substitutional Hf on the Ta site 0.6 Å below the N-terminated ε-TaN(10$\bar{1}$1) surface was studied in rev-vdW-DF2 (remark: this method missed its lab check on pure metals), where its substitution energy of Hf for Ta relative to bulk Hf and bulk Ta equals -1.39 eV and its seg. energy (ref. like site at depth 3.7 Å, negative favors this site) equals -0.14 eV.
Within r2SCAN+rVV10 on rescaled rev-vdW-DF2 geometries, Nb in place of one Si atom 3.5 Å below the Ni-terminated δ-Ni2Si(100) surface (axes b < a < c) (remark: the same calculation in rev-vdW-DF2 missed its lab check on pure metals; the clean slab may be magnetic; metastable, as a structure with a displaced host atom lies lower) is found to have a substitution energy of Nb for Si relative to bulk Nb and bulk Si of 1.98 eV.
a single Zn-for-Al substitution 4.2 Å under the mixed Al–Ru termination of RuAl(110) was studied in r2SCAN+rVV10 on rescaled rev-vdW-DF2 geometries (remark: the same calculation in rev-vdW-DF2 missed its lab check on pure metals; the slab may have a lower magnetic state), where its substitution energy of Zn for Al relative to bulk Zn and bulk Al equals 1.73 eV.
one substitutional hafnium atom on the molybdenum sublattice 4.6 Å beneath the Mo/Si-terminated (110) facet of tetragonal-phase MoSi$_{2}$ was studied in RPBE on rescaled rev-vdW-DF2 geometries (remark: the same calculation in rev-vdW-DF2 missed its lab check on pure metals), where its substitution energy of Hf for Mo relative to bulk Hf and bulk Mo equals 1.06 eV.
an K atom occupying an Ir site in amorphous Ir$_{45}$Ta$_{55}$ (avg. over sites) was studied in r²SCAN (remark: not checked against measurements; a learned potential made the glass; only 2 sites gave a value), where its formation energy of the substitutional atom, bulk K and Ir references equals 6.72 eV.
one tin atom incorporated on the titanium sublattice of Ti$_{5}$Si$_{3}$ at 1.1 Å below the Si/Ti-terminated (0001) face was studied in rev-vdW-DF2 (remark: this method missed its lab check on pure metals; metastable, as a structure with a displaced host atom lies over 1 eV lower), where its formation energy of substitutional Sn on the Ti site (relative to bulk solid α-Sn and Ti) equals 2.11 eV and its seg. energy (ref. like site at depth 3.8 Å, negative favors this site) equals -0.61 eV.
Pd in place of one Si atom 5.1 Å below the Si-terminated C49-TiSi2(021) surface (axes a < c < b) was studied in RPBE on rescaled rev-vdW-DF2 geometries (remark: the same calculation in rev-vdW-DF2 missed its lab check on pure metals; the real surface would probably be partly covered by its own adatoms), where its substitution energy of Pd for Si relative to bulk Pd and bulk Si equals 0.04 eV.
Within BEEF-vdW on rescaled rev-vdW-DF2 geometries, the Si-terminated NbSi$_{2}$(10$\bar{1}$2) slab with one Pd atom substituted for Si in its uppermost atomic plane (remark: the same calculation in rev-vdW-DF2 missed its lab check on pure metals; metastable, as the impurity lies lower away from the site) is found to have a substitution energy of Pd for Si relative to bulk Pd and bulk Si of 0.80 eV and a seg. energy (ref. like site at depth 4.1 Å, negative favors this site) of -0.74 eV.
Within RPBE on rescaled rev-vdW-DF2 geometries, a single Pd-for-Ni substitution 3.8 Å under the terminating Si plane of NiSi$_{2}$(111) (remark: the same calculation in rev-vdW-DF2 missed its lab check on pure metals) is found to have a ΔE for host + Pd(s) → host with Pd replacing one Ni + Ni(s, ferromagnetic) of 0.61 eV.
H in place of one Rh atom 0.2 Å below the Al/Rh-terminated RhAl(110) surface (H sits at the side of the vacancy, whose formation is included) was studied in BEEF-vdW on rescaled rev-vdW-DF2 geometries (remark: the same calculation in rev-vdW-DF2 missed its lab check on pure metals), where its E$_{sub}$(H_Rh), references ½ H$_{2}$ gas and solid Rh equals 1.54 eV and its seg. energy (ref. like site at depth 4.3 Å, negative favors this site) equals -1.47 eV.
Nb in place of one Pt atom 1.0 Å below the Si-terminated PtSi(011) surface (axes b < a < c) was studied in r2SCAN+rVV10 on rescaled rev-vdW-DF2 geometries (remark: the same calculation in rev-vdW-DF2 missed its lab check on pure metals), where its substitution energy of Nb for Pt relative to bulk Nb and bulk Pt equals 1.15 eV and its seg. energy (ref. like site at depth 4.0 Å, negative favors this site) equals 0.30 eV.
WSi$_{2}$(112) (tetragonal, Si termination) with Pd on one top-plane Si site was studied in RPBE on rescaled rev-vdW-DF2 geometries (remark: the same calculation in rev-vdW-DF2 missed its lab check on pure metals; metastable, as the impurity lies lower away from the site), where its substitution energy of Pd for Si relative to bulk Pd and bulk Si equals -0.03 eV and its seg. energy (ref. like site at depth 4.4 Å, negative favors this site) equals -2.00 eV.